## ordered Mg0.25Cd0.5Zn0.25Se (I-4)
fully quasi-harmonic phonons in HSE06 (with r2SCAN's k-mesh correction) results
α_V/3 (300 K, full QHA, HSE06): 6.7 ppm/K